As2 Ge1 Mg1 [I-42d, tetragonal] by PET-OMAD-S (machine-learned potential) => volume 24.6 Å^3/atom
Cd3 S2 Se4 Zn3 [P3m1, trigonal], under uniaxial strain of -1.6% in the [1-100] direction by Stillinger-Weber (force field) (remark: without LO-TO splitting) => highest-frequency Γ mode without LO–TO splitting 424 cm-1
Sr2Au4ZnAgAl4 [C2/m] by HSE06 hybrid DFT => near-Fermi-level density of states (DOS, window half-width ≈ 0.4 eV) 0.273 states/eV per atom
Bi2 S3 [P21/c, monoclinic] by rVV10 (remark: doubtful: it relaxed to a cell whose proportions differ from the given one's by over 8%) => min. optical phonon freq. at Γ (imag. as negative) 11.13 cm-1
Cu3 W1 [P63/mmc, hexagonal] by DFT (PBEsol) => formation energy per atom 0.41 eV atom⁻¹
Hf1 Mn1 O3 [R-3, rhombohedral] by vdW-DF-cx (remark: doubtful) => m_e* 3.17 m_e
YScPdCu [Amm2] by DFT (PBEsol) => ν_H 0.363, v_L (polycrystal) 4.398 km s⁻¹, shear sound speed (polycrystalline) 2.040 km s⁻¹, Debye temperature from elastic constants 254.3 K
Ca2Ge [Fm-3m] by optB86b-vdW (remark: without LO-TO splitting) => highest-frequency Γ mode without LO–TO splitting 191 cm-1
As8 B2 Ga5 In1 [R3m, rhombohedral] by DFT (PBEsol) => min. optical phonon freq. at Γ (imag. as negative) 30.35 cm-1
ZrTi5C6 [P4/mmm] by WC => calculated band gap 0.00 eV
Ti2ZnSi [P4/mmm] by DFT-LDA => volume 14.0 Å^3/atom
K1 Rb1 S5 [Cm, monoclinic] by r2SCAN meta-GGA => Debye temperature from elastic constants 137.1 K
Ba3 S2 Se4 Sr3 [C2, monoclinic] by HSE06 hybrid DFT => volume 32.4 Å^3/atom
MgZnO2 [R3m], -1.5% uniaxial strain along [11-20] by DFT (PBEsol) => min. optical phonon freq. at Γ (imag. as negative) 110.7 cm-1, lattice thermal conductivity (κ_xx + κ_yy + κ_zz)/3 at room temperature 41.18 W/(m·K), lattice thermal conductivity κ_⊥ (normal to c) at room temperature 46.56 W/(m·K), c-axis lattice thermal conductivity at room temperature 30.41 W/(m·K), average lattice thermal conductivity of the isotopically pure crystal at room temperature 44.86 W/(m·K)
In1 Ir2 Zr1 [P4/mmm, tetragonal] by r2SCAN meta-GGA => 300 K lattice-scattering resistivity in the basal plane 23.64 μΩ-cm, phonon resistivity ρ_ph parallel to c at room temperature 4.279 μΩ-cm, λ_ep 0.159, electron MFP at room temperature 18.93 nm
Rb2IBrF2 [Cmcm] by DFT (PBEsol) => directionally averaged hole effective mass (harmonic mean) 1.598 m_e, VRH shear modulus G 6.93 GPa, Hill-averaged Young's modulus 18.63 GPa, max. Γ phonon freq. (computed cell) 277.9 cm-1, excess enthalpy over a mechanical mixture of I4/mmm RbBrF and I4/mmm RbIF -11.80 meV/atom, ν_H 0.344